Computed values

* clean Ir(111), surface Ir atom (bonded to 9 Ir, and to Ti of the adsorbate; 0.1 Å above the adsorbate-free surface's top heavy atom) beside intact adsorbed TiCl4, surface coverage 0.98 nm⁻²: PBEsol ΔSCF on r2SCAN+rVV10 geometries (remark: its lab check passed, but had no case like this) binding energy E_b of the iridium 4f7/2 level with respect to the Fermi energy after calibration to one experimental line 60.47 eV, Ir 4f7/2 BE shift from the substrate signal -0.34 eV